Computed values

[DFT (r2SCAN)] FePS (space group #14), absolute temperature 300 K: phonon thermal conductivity in the a direction inside one 100 nm grain = 32 W m-1 K-1, phonon thermal conductivity in the b direction inside one 100 nm grain = 35 W m-1 K-1, grain-interior phonon thermal conductivity parallel to c at 100 nm grain size = 35 W m-1 K-1
[DFT (r2SCAN)] CaPO3 (space group #14), absolute temperature 300 K: phonon thermal conductivity in the a direction inside one 100 nm grain = 4.1 W m-1 K-1, phonon thermal conductivity in the b direction inside one 100 nm grain = 1.9 W m-1 K-1, grain-interior phonon thermal conductivity parallel to c at 100 nm grain size = 3.1 W m-1 K-1
[DFT (r2SCAN)] Zn2CaN2 (space group #164), absolute temperature 300 K: phonon thermal conductivity in the a direction inside one 100 nm grain = 6.3 W m-1 K-1, phonon thermal conductivity in the b direction inside one 100 nm grain = 6.3 W m-1 K-1, grain-interior phonon thermal conductivity parallel to c at 100 nm grain size = 5.4 W m-1 K-1
[r²SCAN+rVV10] Ga3CsS5 (space group #14), absolute temperature 600 K: phonon thermal conductivity in the a direction inside one 100 nm grain = 0.33 W m-1 K-1, phonon thermal conductivity in the b direction inside one 100 nm grain = 0.55 W m-1 K-1, grain-interior phonon thermal conductivity parallel to c at 100 nm grain size = 0.66 W m-1 K-1
[DFT (r2SCAN)] Na3BeAlSi2O8 (space group P21212), at 600 K: phonon thermal conductivity in the a direction inside one 100 nm grain = 2.3 W m-1 K-1, phonon thermal conductivity in the b direction inside one 100 nm grain = 2.3 W m-1 K-1, grain-interior phonon thermal conductivity parallel to c at 100 nm grain size = 1.9 W m-1 K-1
[r²SCAN+rVV10] W3CrS8 (space group #187), absolute temperature 300 K (remark: metallic, and in good metals electrons carry most of the heat; the lattice part leaves out scattering by electrons, so may be too high): phonon thermal conductivity in the a direction inside one 100 nm grain = 43 W m-1 K-1, phonon thermal conductivity in the b direction inside one 100 nm grain = 43 W m-1 K-1, grain-interior phonon thermal conductivity parallel to c at 100 nm grain size = 0.40 W m-1 K-1
[DFT (r2SCAN)] InY3S6 (space group #58), absolute temperature 600 K: phonon thermal conductivity in the a direction inside one 100 nm grain = 0.70 W m-1 K-1, phonon thermal conductivity in the b direction inside one 100 nm grain = 0.75 W m-1 K-1, grain-interior phonon thermal conductivity parallel to c at 100 nm grain size = 1.3 W m-1 K-1
[DFT (r2SCAN)] CaGeB2O6 (space group #148), absolute temperature 600 K: phonon thermal conductivity in the a direction inside one 100 nm grain = 6.0 W m-1 K-1, phonon thermal conductivity in the b direction inside one 100 nm grain = 6.0 W m-1 K-1, grain-interior phonon thermal conductivity parallel to c at 100 nm grain size = 2.9 W m-1 K-1
[r²SCAN+rVV10] Zn5Te4Se (space group #156), absolute temperature 300 K: phonon thermal conductivity in the a direction inside one 100 nm grain = 5.3 W m-1 K-1, phonon thermal conductivity in the b direction inside one 100 nm grain = 5.3 W m-1 K-1, grain-interior phonon thermal conductivity parallel to c at 100 nm grain size = 2.9 W m-1 K-1
[r²SCAN+rVV10] Na2Pt(OH)6 (space group P-3), at 300 K: phonon thermal conductivity in the a direction inside one 100 nm grain = 2.6 W m-1 K-1, phonon thermal conductivity in the b direction inside one 100 nm grain = 2.6 W m-1 K-1, grain-interior phonon thermal conductivity parallel to c at 100 nm grain size = 2.7 W m-1 K-1
[r²SCAN+rVV10] SrCaTeSe (space group R3m), at 300 K: phonon thermal conductivity in the a direction inside one 100 nm grain = 3.8 W m-1 K-1, phonon thermal conductivity in the b direction inside one 100 nm grain = 3.8 W m-1 K-1, grain-interior phonon thermal conductivity parallel to c at 100 nm grain size = 4.0 W m-1 K-1
[r²SCAN+U] Mn2BaO4 (space group #11), absolute temperature 300 K: phonon thermal conductivity in the a direction inside one 100 nm grain = 9.2 W m-1 K-1, phonon thermal conductivity in the b direction inside one 100 nm grain = 3.0 W m-1 K-1, grain-interior phonon thermal conductivity parallel to c at 100 nm grain size = 2.3 W m-1 K-1
[DFT (r2SCAN)] β-gallium oxide hydroxide (space group #31), absolute temperature 600 K: phonon thermal conductivity in the a direction inside one 100 nm grain = 6.4 W m-1 K-1, phonon thermal conductivity in the b direction inside one 100 nm grain = 3.7 W m-1 K-1, grain-interior phonon thermal conductivity parallel to c at 100 nm grain size = 4.0 W m-1 K-1
[r²SCAN+rVV10] Al3AsSe3 (space group #8), absolute temperature 300 K: phonon thermal conductivity in the a direction inside one 100 nm grain = 4.3 W m-1 K-1, phonon thermal conductivity in the b direction inside one 100 nm grain = 10 W m-1 K-1, grain-interior phonon thermal conductivity parallel to c at 100 nm grain size = 4.3 W m-1 K-1
[DFT (r2SCAN)] Al3YO6 (space group #15), absolute temperature 600 K: phonon thermal conductivity in the a direction inside one 100 nm grain = 3.4 W m-1 K-1, phonon thermal conductivity in the b direction inside one 100 nm grain = 3.3 W m-1 K-1, grain-interior phonon thermal conductivity parallel to c at 100 nm grain size = 4.5 W m-1 K-1
[r²SCAN+rVV10] TlHgAsS3 (space group Cmce), at 300 K: phonon thermal conductivity in the a direction inside one 100 nm grain = 0.45 W m-1 K-1, phonon thermal conductivity in the b direction inside one 100 nm grain = 0.54 W m-1 K-1, grain-interior phonon thermal conductivity parallel to c at 100 nm grain size = 0.29 W m-1 K-1